According to DFT-PBEsol, Nb4Ti (space group Fmmm) has a calculated band gap of 0.00 eV.

At the DFT-r2SCAN level, BPt2 (space group P63/mmc) ((0001) biaxial strain, ε = +2.25%) shows a calculated band gap of 0.00 eV.